SrPb₄Te₅ (R3̄m) (biaxially strained by -1.6% in the (0001) plane) was studied in GGA-PBEsol, where its hole mass (harmonic mean over directions) equals 0.158 m_e, its energy relative to the unstrained cell equals 3.261 meV/atom and its mean in-plane stress, positive in tension equals -0.958 GPa.
C₃₄H₂₀F₄O₂ (P1̄) (external pressure of 1.5 GPa) was studied in rVV10 (remark: doubtful), where its hole mass (harmonic mean over directions) equals 1.514 m_e.
Bi₄ZnMgSe₈ (R3m) was studied in GGA-PBEsol (remark: doubtful: the gap is so narrow that the bands may be inverted), where its hole mass (harmonic mean over directions) equals 0.461 m_e.
Nb₆BaO₁₆ (Amm2) was studied in r2SCAN+rVV10 (remark: doubtful), where its hole mass (harmonic mean over directions) equals 2.276 m_e.
Within GLLB-SC, AlB₂N₃ (Cm) (external pressure of 4.5 GPa) (remark: doubtful) is found to have a hole mass (harmonic mean over directions) of 1.152 m_e.
CaBF₅ (Pmn2₁) was studied in r²SCAN (remark: doubtful), where its hole mass (harmonic mean over directions) equals 6.421 m_e.
silver dicyanamide (Pnma) (biaxially strained by -2.4% in the (100) plane) was studied in r²SCAN, where its hole mass (harmonic mean over directions) equals 1.217 m_e, its energy relative to the unstrained cell equals 1.829 meV/atom and its mean in-plane stress, positive in tension equals -0.587 GPa.
Within mTASK, C2H6Zn (P21/c) (at 6 GPa) (remark: doubtful) is found to have a hole mass (harmonic mean over directions) of 1.550 m_e.